Crystal & System & Method & Remark & Coverage-induced shift of the transition-state energy from its clean-surface value, both relative to the gas phase [eV] \\
\hline
reaction Mo(CH2CHCH2)Cp(CO)2* + O* → Mo(CH2CHCH2)(CO)2* + cyclo[CH(O)CHCHCHCH]* on Mo(321) precovered with 10.8 O per nm² & A = 1.67 nm² & RPBE//rev-vdW-DF2 & the barrier may be far too high, as the path may not begin at the reactant's lowest pose; the clean surface was searched harder than the layer; only an estimate, as no saddle converged; it binds differently on the clean surface; the clean surface's cell may differ in width; the clean surface's value is doubtful & 5.54 \\